{"compound": "zircon-type HfSiO4", "system": "pair made of a vacancy on the Hf sublattice and a F dopant on an O site, charge 0, spin 1/2, about C1 symmetry, nucleus: Hf with 8 O at 1.97 to 2.39 Å, 2.39 Å from the atom with the most spin", "method": "HSE06", "remark": "this charge is never the stable one", "Voronoi atomic spin population ρ [electrons]": -0.008, "p-orbital spin population in the atom's PAW sphere [electrons]": -0.001, "d-orbital spin population in the atom's PAW sphere [electrons]": -0.007}
{"compound": "4H-SiC", "system": "pair made of a Ga dopant on a Si site and a Cl dopant on a C site, 4H polytype, charge +1, spin 1/2, on the hexagonal site of C and the hexagonal site of Si, about Cs symmetry, nucleus: Si with 3 C at 1.83 Å, 1 Cl at 2.47 Å and 3 Si at 2.62 to 2.63 Å, with the most spin", "method": "PBEsol on HSE06 geometries", "Voronoi atomic spin population ρ [electrons]": 0.248}
{"compound": "monoclinic HfO2", "space_group": "P21/c", "system": "Sn on Hf's site next to interstitial N, charge +2, spin 1/2, about C1 symmetry, nucleus: Hf with 7 O at 2.02 to 2.26 Å and 1 N at 2.94 Å, 2.94 Å from the atom with the most spin", "method": "PBEsol on HSE06 geometries", "Voronoi atomic spin population ρ [electrons]": 0.009}
{"compound": "diamond-cubic Ge", "space_group": "Fd-3m", "system": "Bi-vacancy complex, at the measured lattice, charge 0, spin 1/2, about Cs symmetry, nucleus: Ge with 3 Ge at 2.47 to 2.50 Å, with the most spin, mean of 2 alike", "method": "PBEsol on HSE06 geometries", "remark": "probably depends on the cell's size; sensitive to the k-mesh", "Voronoi atomic spin population ρ [electrons]": 0.114}
{"compound": "zinc-blende GaAs", "space_group": "F-43m", "system": "As on Ga's site next to interstitial H, charge 0, spin 1/2, about C3v symmetry, nucleus: Ga with 4 As at 2.45 to 2.46 Å, 6.05 Å from the atom with the most spin, mean of 6 alike", "method": "PBEsol on HSE06 geometries", "remark": "this charge is never the stable one", "Voronoi atomic spin population ρ [electrons]": 0.007}
{"compound": "diamond cubic Si", "space_group": "Fd-3m", "system": "Ga on Si's site next to Se on Si's site, charge 0, spin 1/2, about C3v symmetry, nucleus: Ga with 3 Si at 2.38 Å and 1 Se at 2.63 Å, part of the defect, 4.11 Å from the atom with the most spin", "method": "PBEsol on HSE06 geometries", "remark": "probably depends on the cell's size", "Voronoi atomic spin population ρ [electrons]": 0.025}
{"compound": "baddeleyite (ZrO2)", "system": "pair made of a Ti dopant on a Zr site and a Mg dopant on a Zr site, charge -1, spin 1/2, about C1 symmetry, nucleus: Ti with 7 O at 1.78 to 2.51 Å, part of the defect, 4.22 Å from the atom with the most spin", "method": "r2SCAN on HSE06 geometries", "remark": "this charge is never the stable one", "Voronoi atomic spin population ρ [electrons]": -0.001}
{"compound": "tetragonal SrTiO3", "space_group": "I4/mcm", "system": "Au on Ti's site, charge -2, spin 1/2, about C1 symmetry, nucleus: Ti with 6 O at 1.81 to 2.03 Å, 3.92 Å from the atom with the most spin", "method": "HSE06", "remark": "this charge is never the stable one; some of the distortion may be the host's own", "Voronoi atomic spin population ρ [electrons]": 0.024, "s-orbital spin population in the atom's PAW sphere [electrons]": 0.002, "p-orbital spin population in the atom's PAW sphere [electrons]": 0.003, "d-orbital spin population in the atom's PAW sphere [electrons]": 0.025}